Computed values

Q: What does r²SCAN give for Cu₃O₅Sr₂ (No. 65)?
A: The density of states effective mass for electrons is 9.4 mₑ, the conduction band effective density of states Nc at room temperature is 7.3e+20 per cm³, the energy offset of the next same-spin conduction band is 0.64 eV, the effective mass (holes) is 0.72 mₑ, the mdh* is 3.4 mₑ and the effective density of states in the valence band at room temperature is 1.6e+20 per cm³.